r2SCAN+SOC gives the (1 0 0) Y2Sc2InN5 surface (space group #12) (t_film = 14.4 Å) (remark: doubtful: it includes the strain energy of another functional's geometry) a surface energy of 2.9 J/m².
vdW-DF-cx gives the (10-10) VMoC2 surface (space group #166) (t_film = 5.2 Å) (remark: doubtful: it includes the strain energy of another functional's geometry) a surface energy of 3.3 J/m².
PET-OMat-S (machine-learned potential) predicts that the (100) surface of MgTaNbO6 (space group P-421m) (9.5 Å film) has a surface energy of 0.9 J/m².
MACE-MPA-0 (machine-learned potential) predicts that a (0 0 1)-oriented surface of CoB (cobalt monoboride) (space group #62) (t_film = 3.9 Å) has a surface energy of 2.5 J/m².
DFT-r2SCAN gives the (1 0 0) InGaAlSb3 surface (space group #44) (t_film = 11.1 Å) (remark: doubtful: it includes the strain energy of another functional's geometry) a surface energy of 0.5 J/m².
MS2 predicts that the (1 0 0) FeTeSe surface (space group #31) (t_film = 3.8 Å) (remark: doubtful: it includes the strain energy of another functional's geometry) has a surface energy of 1.2 J/m².
SevenNet-l3i5+D3(BJ) (machine-learned potential) gives the (0 1 0) ordered Cd0.75Zn0.25Te surface (space group #8) (t_film = 4.5 Å) a surface energy of 0.3 J/m².
DFT (LDA) predicts that a (1 1 0)-oriented surface of AlSb (aluminium antimonide) (t_film = 4.4 Å) (remark: doubtful: it includes the strain energy of another functional's geometry) has a surface energy of 0.6 J/m².
DFT-r2SCAN predicts that the (11-20) Nb2MoCN2 surface (space group #187) (t_film = 4.4 Å) (remark: doubtful: it includes the strain energy of another functional's geometry) has a surface energy of 2.9 J/m².
DFT-PBE predicts that the (0 0 1) KO4Cl surface (space group #62) (t_film = 10.9 Å) (remark: doubtful: it includes the strain energy of another functional's geometry) has a surface energy of 0.1 J/m².
DFT-r2SCAN predicts that the (11-20) ordered Mg0.5Zn0.5O surface (space group #156) (t_film = 9.8 Å) (remark: doubtful: it includes the strain energy of another functional's geometry) has a surface energy of 1.4 J/m².
PBE+D3(BJ) predicts that the (001) surface of K2MgH2F2 (space group I4/mmm) (19.9 Å film) has a surface energy of 0.3 J/m².
PET-OMAD-S (machine-learned potential) gives the (0 1 0) ordered CaSn0.5Ge0.5 surface (space group #38) (t_film = 7.0 Å) a surface energy of 0.8 J/m².
r2SCAN+rVV10 predicts that a (1 1 0)-oriented surface of Pt (platinum) (t_film = 15.2 Å) (remark: doubtful: it includes the strain energy of another functional's geometry) has a surface energy of 2.6 J/m². When Pt (Fm-3m) is measured, the mean surface energy is 2.28 J/m² (at the melting point).
DFT-PBEsol gives the (1 0 0) tetragonal hafnium(IV) oxide surface (t_film = 3.6 Å) a surface energy of 1.0 J/m².
DFT-PBE predicts that the (11-20) CuZnSSe surface (space group #156) (t_film = 5.7 Å) has a surface energy of 0.4 J/m².